Formula & Space group & Method & Remark & Result & experiment \\
\hline
PuP (plutonium phosphide) & Fm$\bar{3}$m & r2SCAN & the magnetic order is undecided & magnetization M 2.5 μ_B/atom & saturation moment per atom = 0.385 μB (NaCl type, extrapolated to 0 K) \\
Ba$_2$SnBr$_3$Cl$_3$ & P31m & HSEsol & - & mean atomic volume 29 A^3/atom & - \\
Te$_3$O$_8$ & C2 & r2SCAN & - & density 5.65 g/cc; E$_{hull}$ (compound itself excluded from the hull) 27 meV per atom; cohesive energy (E$_{coh}$) 3.63 eV per atom & - \\
SrTa$_2$V$_2$O$_{11}$ & Cm & r2SCAN & - & density 5.09 g/cc; E$_{hull}$ (compound itself excluded from the hull) -4 meV per atom; cohesive energy (E$_{coh}$) 6.61 eV per atom & - \\